Computed values

Formula; Theory; Remark; Result
cyclo[C(CH2CH3)(Si)CHCHCHCH] adsorbed on Co/Si-terminated CoSi2(110); RPBE//rev-vdW-DF2; the same calculation in rev-vdW-DF2 missed its lab check; formation energy (against CH4(g), SiH4(g) and H2(g)) 7.86 eV
SiClF2 adsorbed on Si/Ti-terminated Ti5Si3(0001); r2SCAN+rVV10//rev-vdW-DF2; "the same calculation in rev-vdW-DF2 missed its lab check; run without spin, with rev-vdW-DF2's change with spin added; the program warned about an electronic state"; formation energy (against HF(g), SiH4(g), HCl(g) and H2(g)) -5.61 eV